DFT results

PdThS2 in P3m1 by rev-vdW-DF2 => computed band gap E$_{g}$ 1.02 eV
Ba2NiZn in R3m by r2SCAN => K$_{0}$ 18 GPa